{"compound": "SnIn₄LaS₈", "space_group": "No. 160", "method": "r2SCAN+rVV10", "heat of formation [eV/atom]": -0.9}
{"compound": "MoYN₃", "space_group": "No. 11", "method": "r2SCAN", "average QTAIM atomic volume of Y [Å^3]": 13.8, "average QTAIM atomic volume of Mo [Å^3]": 11.1, "average QTAIM atomic volume of N [Å^3]": 17.3}
{"compound": "Rb2KEuCl6", "space_group": "R-3m", "method": "r2SCAN+rVV10 shifted to the HSE06 gap", "computed absorption threshold measured from the band-gap energy [eV]": 0.09, "optical absorption edge at 10 μm⁻¹ (direct transitions only) [eV]": 4.43, "589 nm absorption coefficient due to k-conserving transitions [per μm]": 0.00, "theoretical maximum power conversion efficiency of a 0.5 μm thick solar cell from direct absorption [%]": 5.6}
{"compound": "LiSr2OsN4", "space_group": "P21/m", "method": "HSE06", "computed bandgap [eV]": 0.9}
{"compound": "GdBr₃·6H₂O", "space_group": "No. 13", "method": "r2SCAN+rVV10", "energy separation between the spin-up and spin-down valence band maxima [eV]": 0.01, "E_CBM(opposite spin) − E_CBM [eV]": 0.97}
{"compound": "MnEuI₄", "space_group": "No. 10", "method": "r2SCAN+U+rVV10", "Eu spin moment magnitude (with SOC) [Bohr magnetons]": 6.89, "Mn spin moment magnitude (with SOC) [Bohr magnetons]": 4.65}
{"compound": "ScLa₂Rb₃Te₆", "space_group": "No. 12", "method": "r2SCAN+rVV10", "normalized first moment of the occupied Sc 3d projected density of states about the VBM [eV]": -1.57, "occupation n_5s per Te atom": 1.8, "normalized first moment of the occupied Te 5s projected density of states about the VBM [eV]": -9.78, "occupation n_5p per Te atom": 4.8, "normalized first moment of the occupied Te 5p projected density of states about the VBM [eV]": -1.42}
{"compound": "Rb₃B₁₂H₁₂Cl", "space_group": "No. 166", "method": "r2SCAN", "E_hull [meV atom⁻¹]": 0.0, "E_coh [eV/atom]": 4.33, "theoretical density [g/cm3]": 2.17}
{"compound": "In₃Pd₁₂Ta", "space_group": "No. 123", "method": "r2SCAN", "heat of formation [eV/atom]": -0.5}
{"compound": "Ru₂LaP", "space_group": "No. 63", "method": "r2SCAN", "elastic constant C44 [GPa]": 65.9, "elastic constant C55 [GPa]": 92.1, "elastic constant C66 [GPa]": 50.3}
{"compound": "C₈H₁₃ClN₂O₄Pd", "space_group": "No. 11", "method": "r2SCAN+rVV10", "average electron effective mass [m0]": 28.00}
{"compound": "In₃Rh₂RuMg₃", "space_group": "No. 189", "method": "r2SCAN", "unscreened intraband plasma energy [eV]": 4.37, "smallest eigenvalue of the unscreened plasma frequency tensor [eV]": 3.80, "lowest plasmon frequency [eV]": 14.11, "−Re(ε)/Im(ε) at a wavelength of 633 nm": 0.24, "absorptance averaged over the solar spectrum in the opaque limit [%]": 38, "visible light transmittance of a 10 nm film [%]": 29}